Simulation summary

bare Ru(0001), C atom (bonded to H and C, and to 3 Ru of the surface) of intact adsorbed dicobalt hexacarbonyl tert-butylacetylene, coverage 0.63 per nm² by RPBE ΔSCF on r²SCAN+rVV10 geometries (remark: not checked against measurements; partly dissociated, with a bond stretched by over 18%) -> core-level C 1s binding-energy shift (relative to C bonded to H, C and 2 Co in gaseous CCTBA, after adding the adsorbate-free surface's work function) -1.15 eV
Ga-Zn-O in the amorphous phase (Ga:Zn at. ratio 5:1), O atom (neighbours Ga at 1.85 Å (which has 4 O), Ga at 1.93 Å (5 O), Ga at 1.98 Å (5 O)), defect-free, quenched sample 1, 1 eV broadening, energy scale calibrated to ZnO's measured peak by r²SCAN with a full core hole (remark: not checked against measurements; a learned potential made the glass) -> O K-edge XAS peak cross-section (1st of 4 peaks) 1.10 Mb, cross section at the 2nd of 4 maxima in the O K-edge NEXAFS 0.98 Mb, oxygen K-edge X-ray absorption cross section at peak 3 of 4 0.54 Mb, σ_abs at the 4th of 4 O K-edge maxima 0.49 Mb
Mo(110)/a-Al₂O₃/Mo(110) stack with 6.2 extra O atoms per nm², Al atom (bonded to 4 O at 1.76 to 2.04 Å and 1 N at 1.85 Å; bonded to the added N; 2.6 Å into the amorphous Al2O3 from the electrode's outer plane) at N on O's site (1.0 Å outside the electrode's outer plane) in a stack by r²SCAN ΔSCF (remark: atoms' shifts narrowly missed their lab check; one small model of the interface; the stack has a lower, rebuilt form; includes a wider rearrangement of the stack; atoms move off their sites; the shift's zero is unsure by a few tenths of an eV; the frozen core made Al's shifts 12% off in test molecules) -> Al 2p XPS peak shift toward higher binding energy relative to the mean line of defect-free a-Al₂O₃ at 3–5.5 Å from the metal -1.20 eV
a-InGaZnO (In:Ga:Zn = 1:3:6), O atom (bonded to 4 Zn; 3.63 Å from the defect) at an O vacancy with one H 3.7 Å away (charge -1; as H on metal; the missing O was bonded to 1 Ga and 3 Zn; the metals nearest to the vacant site are Ga at 1.3 Å, Ga at 1.7 Å, Zn at 2.3 Å, Zn at 3.3 Å and Zn at 3.4 Å) by r²SCAN (remark: not checked against measurements; a learned potential made the glass; metals trap two of the electrons, and in HSE06 such forms are almost never as stable as charge +1; without the cell's charged background, about 0.2 eV higher per unit of positive charge; with the core hole its sign may differ) -> ΔE_B(O 1s, initial state) with respect to the pristine-film O average -0.29 eV, initial-state O 1s core-level binding energy shift relative to the same atom in the defect-free structure 0.15 eV
gas-phase dissociative electron attachment e⁻ + Zr(NHMe)(NMe2)3 → Zr(NMe2)3 + NHMe⁻ by ωB97M-V//ωB97X-D3(BJ) (remark: not checked against measurements) -> E_th (thermochemical, 0 K) 3.61 eV
interstitial O₂ molecule in a-InGaZnO of composition In:Ga:Zn = 1:4:1, mean over sites beside voids by HSE (remark: a learned potential made the glass; not checked against measurements, and a related check on crystals missed) -> trap depth E_c − E_t (0/2-) 0.77 eV, trap depth E_c − E_t (0/-) 0.84 eV, trap depth E_c − E_t (-/2-) 0.71 eV
hexagonal ZrB₂ in P6/mmm, #191, O trapped at a vacancy of B, O next to 1 B, including the vacancy's formation, O taken from H2O with release of H2, removed B referred to the pure element by r²SCAN+rVV10 on rescaled r²SCAN geometries (remark: not checked against measurements) -> energy of solution ΔE_sol (ZPE not included) 3.83 eV, energy of solution corrected for zero-point vibrations using r2SCAN frequencies 3.62 eV
O interstitial in 10:1:1 (In:Ga:Zn) amorphous In-Ga-Zn oxide, at a site where it rests at charge 0 as a peroxide ion, with O bonded to In at 2.12 Å, Ga at 2.15 Å, and O bonded to In at 2.17 Å, In at 2.18 Å, Fermi level at the conduction band minimum, against ½O2 by HSE06 (relaxed in HSE06) (remark: a learned potential made the glass; not checked against measurements, and a related check on crystals missed; one site in one model; includes a lasting rearrangement of the glass) -> energy of formation for charge state -2 -0.64 eV
parallel bilayer MoSi₂N₄, stacking halfway between AbBcBbA BcCaCcB and AbBcBbA CaAbAaC (sites lettered from the bottom, anions in capitals), under a vertical pressure of 2 GPa, sites lettered from the bottom, anions in capitals by rev-vdW-DF2 (remark: not checked against measurements) -> energy (enthalpy) relative to AbBcBbA BcCaCcB stacking 18.45 meV per unit cell, interlayer spacing d (between the facing atomic planes) 2.903 angstrom
pristine am-Al₂O₃ surface, surface Al atom (bonded to 4 O; 2.4 Å below the adsorbate-free surface's top heavy atom) beside reacted InMe3 (split into C2H6In (on O) and CH3 (on Al)), coverage 0.90 per nm² by PBEsol ΔSCF on r²SCAN+rVV10 geometries (remark: its lab check passed, but had no case like this; one small patch, and a learned potential made the glass; its calibration, in a metal, may not carry over; other products may be lower) -> Al 2p3/2 core-level binding energy (CLBE, from the surface's pre-adsorption vacuum level, aligned to one measured peak) 80.07 eV
rutile SnO2 in P42/mnm, W on Sn's site, charge +1, spin 1/2, about D2h symmetry, nucleus: O with 3 Sn at 2.05 to 2.06 Å, 4.98 Å from the atom with the most spin, mean of 4 alike by PBEsol on HSE06 geometries (remark: sensitive to the k-mesh; rough, as it's sensitive to the k-mesh) -> ¹⁷O hyperfine coupling (A_xx + A_yy + A_zz)/3 -2.60 MHz, A_dip(¹⁷O) (A∥ = A_iso + 2A_dip) -0.95 MHz
C replacing O near the interface of an amorphous HfO₂ layer on amorphous InGaZnO₄, 0.9 Å into the amorphous InGaZnO4 from interface 1 by HSE (remark: one site in one model; one charge is only metastable; the glass itself may hold the carrier; this method missed its lab check) -> (-1/-2) charge transition level above the VBM of amorphous InGaZnO₄ 2.81 eV